DFT results

Formula & Symmetry & System & Functional & Remark & Result \\
\hline
Mg3MnTe4 & P-4m2, No. 115 & - & r2SCAN+rVV10 & - & bulk modulus K 40 GPa \\
CaAcIn2 & Fm-3m, No. 225 & - & r2SCAN meta-GGA & - & mean atomic volume 31.9 Å³/atom \\
Sc2ZrN & Immm, No. 71 & (010) surface plane & r2SCAN meta-GGA & - & WF 2.92 eV \\
Cu2P7 & C2/m, No. 12 & rhodium replacing phosphorus & the study of a defect (r2SCAN, against HSE06's band edges) & - & defect formation energy E_f (E_F at midgap, most favorable chemical potentials) 2.34 eV \\
NiAs-type PtSn & - & (10-10) surface plane & RPBE & - & ΔE_ads(CO) at the RPBE level -0.30 eV; ΔE_ads(COOH) at the RPBE level 0.10 eV; ΔE_CO* − ΔE_COOH* calculated with RPBE -0.39 eV \\
SrCaGe & Pnma, No. 62 & - & HSE06 hybrid DFT & - & calculated direct band gap 0.86 eV; calculated electronic band gap E_g with SOC included 0.84 eV \\
LaRh2Ge2 & I4/mmm & (001) surface & RPBE & on (001), next to Ge and La & RPBE energy barrier for dissociative chemisorption of H2(g) 0.87 eV; RPBE transition-state energy for H2 dissociation 0.87 eV; final-state energy E_FS for H2 dissociation (adjacent fragments, RPBE) 0.84 eV \\
ordered Bi2Te1.5Se1.5 & R3m, No. 160 & - & vdW-DF-cx & - & formation enthalpy -0.31 eV/atom \\